Simulation summary

According to HSE06-D3(BJ)//r2SCAN+rVV10, the reaction H* → H(g) (desorption of a radical) at a surface In atom on InN(0001):H (75% H coverage of the top-layer atoms, lateral cell area 1.30 nm²) (remark: not checked against measurements) has an E_des of 2.52 eV.
At the r2SCAN on HSE06 geometries level, sulfur at the nitrogen position paired with gallium at the aluminum position (S(N)–Ga(Al)) in wurtzite AlN (charge 0, spin 1/2, about Cs symmetry, nucleus: N with 3 Al at 1.86 to 1.88 Å and 1 Ga at 1.97 Å, 1.97 Å from the atom with the most spin) (remark: in a test radical the isotropic part was over 25% off the all-electron value) shows an isotropic part of the nitrogen-14 hyperfine tensor of 40.7 MHz and a ¹⁴N anisotropic hyperfine constant b (A∥ = a + 2b) of 2.83 MHz.
According to DFT (r2SCAN), an N dangling bond (backed by three Ga) with added F near the interface of SiO2 on the polar faces of GaN (1.1 Å into the GaN from interface 2, the N face, (000-1), of GaN against SiO2) (remark: one site in one model; the site was built around H, so may be tight; a lower structure may be missing; not checked against measurements) has an energy required to remove the F atom to a free neutral atom at fixed defect charge 0 of 2.07 eV and a BE w.r.t. free F atom (positive = bound, midgap E_F in GaN) of 2.07 eV.
According to r2SCAN + T-matrix and Boltzmann transport, nickel at the boron position (Ni(B)) in cubic BP (defects of charge +1 at 1 × 10²⁰ cm⁻³, no scattering by free electrons or holes) (remark: this method missed its lab check on dopants that give free carriers; rough, as its electronic state depends on the k-points) has a κ_lat(200 K) of 163 W/(m K), a κ_lat(400 K) of 86.9 W/(m K) and a κ_lat(600 K) of 65.4 W/(m K).